{"compound": "CuInTiS3", "space_group": "Cmcm", "method": "r²SCAN", "net magnetic moment [μB per atom]": 0.00}
{"compound": "Hg2SO3F4", "space_group": "P21/c", "method": "G0W0 with spin-orbit coupling", "computed band gap [eV]": 4.04}
{"compound": "Cs₄NaSnWO₃F₉", "space_group": "P2₁/m", "method": "r²SCAN", "formation energy [eV per atom]": -2.87}
{"compound": "Ca₆HfO₈", "space_group": "Cmmm", "method": "HSE06", "computed band gap [eV]": 5.10}
{"compound": "PdPtSe₂", "space_group": "P4₂/mmc", "method": "r²SCAN", "net magnetic moment [μB per atom]": 0.00}
{"compound": "VSbO₅", "space_group": "Pnma", "method": "r2SCAN+U", "net magnetic moment [μB per atom]": 0.00}
{"compound": "Hf₅AuB₈Bi", "space_group": "P3m1", "method": "r²SCAN", "volume [Å³ per atom]": 12.5}
{"compound": "ordered Zr₀.₈Ti₀.₂N", "space_group": "I4/m", "method": "r²SCAN", "bulk modulus [GPa]": 263}
{"compound": "CsAl₇Sb₄As₂Te₂", "space_group": "I4̄m2", "method": "r2SCAN+rVV10", "volume [Å³ per atom]": 29.2}
{"compound": "K2Au3Si4O8", "space_group": "P6/mmm", "system": "(0001) surface", "method": "r²SCAN", "remark": "on the K side of (0001), next to Au and K", "barrier to splitting gaseous H2 in r2SCAN [eV]": 1.39, "transition-state energy for splitting H2 in r2SCAN [eV]": 1.39}
{"compound": "MgNi₃Cu₂", "space_group": "R3m", "system": "(213̄1) surface plane", "method": "r²SCAN", "surface energy [J/m²]": 1.81}
{"compound": "Zn₂Al", "space_group": "I4/mmm", "method": "r²SCAN", "formation energy [eV per atom]": 0.03}
{"compound": "spinel CdIn2Se4", "space_group": "Fd-3m", "method": "G0W0 from r2SCAN (with r2SCAN's spin-orbit coupling added)", "computed least direct gap by G0W0 with spin-orbit coupling [eV]": 1.18, "computed excess of the least direct gap over the band gap by G0W0 with spin-orbit coupling [eV]": 0.09}
{"compound": "CaMg₂Pt", "space_group": "Pnma", "method": "r²SCAN", "formation energy [eV per atom]": -0.68}
{"compound": "beta-disilver telluride", "method": "r2SCAN+rVV10", "formation energy [eV per atom]": -0.08, "expt.": "formation enthalpy -36 kJ/mol, or -0.124 eV/atom (298.15 K)"}
{"compound": "Li₂HgAl₂S₅", "space_group": "Cm", "system": "(111) surface plane", "method": "r²SCAN", "surface energy [J/m²]": 0.53}
{"compound": "LiCdAlF6", "space_group": "P6322", "method": "HSE06", "computed least direct gap [eV]": 7.68}
{"compound": "MoB", "space_group": "Pnma", "system": "interstitial H", "method": "r²SCAN", "binding energy of one added H atom [eV]": -1.26, "volume that one added H atom takes up [Å³]": 2.6, "change of the cell's net moment with one H atom added [μB]": 0.00}
{"compound": "Ba₄₀MoGeBi₁₄O₁₆", "space_group": "I4/mmm", "method": "r2SCAN+rVV10", "density [g/cm³]": 6.02, "energy above competing phases [meV/atom]": 108, "cohesive energy [eV/atom]": 4.31, "states at Fermi level [per eV per atom]": 0.00}
{"compound": "KRhSe₂", "space_group": "R3̄m", "method": "r2SCAN+rVV10", "computed band gap [eV]": 1.04}
{"compound": "Ti₄NiBi₂", "space_group": "I4/mcm", "method": "r²SCAN", "formation energy [eV per atom]": -0.34}
{"compound": "ilmenite-type ZnMnO₃", "method": "r2SCAN+U", "volume [Å³ per atom]": 9.8}
{"compound": "ThSiS₄", "space_group": "I4₁/acd", "method": "r²SCAN", "computed band gap [eV]": 2.84}
{"compound": "(CH₄)(S₈)", "space_group": "P4/n", "system": "phosphorus incorporated on the sulfur sublattice", "method": "the study of a defect (r2SCAN+rVV10, against HSE06's band edges)", "defect's formation energy in mid-gap, under the growth that favours it [eV]": 1.70}